DFT results

DFT (r2SCAN) run on tetragonal TaMnRu2 [#123] finished: logarithmic derivative of the magnetic moment with respect to volume = 0.53, bulk modulus = 239 GPa
DFT (r2SCAN) run on NbVZn4 [F-43m] finished: logarithmic derivative of the magnetic moment with respect to volume = 7.01, bulk modulus = 117 GPa
DFT (r2SCAN) run on orthorhombic CrFe5Ir6 [#71] finished: logarithmic derivative of the magnetic moment with respect to volume = 0.77, bulk modulus = 247 GPa
DFT (r2SCAN) run on NiZr3S6 [R-3] finished: logarithmic derivative of the magnetic moment with respect to volume = 2.09, bulk modulus = 67.9 GPa
DFT (r2SCAN) run on La5Sn2C2 [Pbam] finished: logarithmic derivative of the magnetic moment with respect to volume = 1.02, bulk modulus = 51.4 GPa
DFT (r2SCAN) run on Sc3MnC3 [Cmcm] finished: logarithmic derivative of the magnetic moment with respect to volume = 5.57, bulk modulus = 130 GPa
DFT (r2SCAN) run on monoclinic Ba4SrAg [#11] finished: logarithmic derivative of the magnetic moment with respect to volume = -0.04, bulk modulus = 10.3 GPa
DFT (r2SCAN) run on tetragonal YFe2Ge2 [#139] finished: logarithmic derivative of the magnetic moment with respect to volume = 0.64, bulk modulus = 112 GPa
DFT (r2SCAN) run on tetragonal La2CoRhN [#123] finished: logarithmic derivative of the magnetic moment with respect to volume = 0.90, bulk modulus = 107 GPa
DFT (r2SCAN) run on cubic Sc4As3 [#220] finished: logarithmic derivative of the magnetic moment with respect to volume = 2.26, bulk modulus = 89.8 GPa
DFT (r2SCAN) run on G-phase Nb6Co16Ge7 finished: logarithmic derivative of the magnetic moment with respect to volume = 1.88, bulk modulus = 207 GPa
DFT (r2SCAN) run on monoclinic Ti3Mn8In [#8] finished: logarithmic derivative of the magnetic moment with respect to volume = 1.57, bulk modulus = 71.9 GPa